wurtzite AlN (P63mc), Al on N's site, charge +1, spin 3/2, about C3v symmetry, nucleus: Al with 3 N at 1.85 to 1.86 Å and 1 Al at 2.37 Å, 2.37 Å from the atom with the most spin, mean of 3 alike by PBEsol on HSE06 geometries (remark: the isotropic part lacks core polarization) => isotropic ²⁷Al HFCC 66.5 MHz, ²⁷Al dipolar hyperfine coupling b (A_∥ = a_iso + 2b) 8.99 MHz
alpha-aluminum(III) oxide (R-3c, No. 167), N_O-N_O pair, charge -1, spin 1/2, about C1 symmetry, nucleus: Al with 5 O at 1.86 to 2.01 Å and 1 N at 1.87 Å, 1.87 Å from the atom with the most spin by HSE (remark: the isotropic part lacks core polarization) => isotropic ²⁷Al HFCC -18.8 MHz, ²⁷Al dipolar hyperfine coupling b (A_∥ = a_iso + 2b) 1.16 MHz